Computed values

crystal & symmetry & method & net magnetic moment [μB per atom] \\
\hline
K3SbTe3 & P213 & r²SCAN+rVV10 & 0.00 \\
CaRh2B2N & I4/mmm & r2SCAN & 0.00 \\
orthorhombic Li₃CuO₂ & Ibam & r2SCAN & 0.00 \\
orthorhombic Cd₃Po₂Se & Imm2 & r2SCAN & 0.00 \\
triclinic Co₃RhP₈ & P1 & r2SCAN & 0.00 \\
tetragonal Li₂PdH₄ & P4₂/mnm & r2SCAN & 0.00 \\
cubic La₃Lu & Pm3̄m & r²SCAN+rVV10 & 0.00 \\
tetragonal RbAuCl₂ & I4̄2m & r²SCAN+rVV10 & 0.00 \\
Li3UO4 & Pm-3m & r²SCAN+U & 0.00 \\
orthorhombic CaBiI & Cmcm & r²SCAN+rVV10 & 0.00 \\
delta′-LiAl₃ & - & r2SCAN & 0.00 \\
triclinic ThGeP₂N₆ & P1 & r2SCAN & 0.00 \\
triclinic KP₈ & P1̄ & r²SCAN+rVV10 & 0.00 \\
orthorhombic WB₂ (tungsten diboride) & Pmmn & r2SCAN & 0.00 \\
trigonal CsRb(BF₄)F & P3m1 & PBEsol & 0.00 \\
triclinic RhReAs₂Te₂ & P1̄ & r²SCAN+rVV10 & 0.00 \\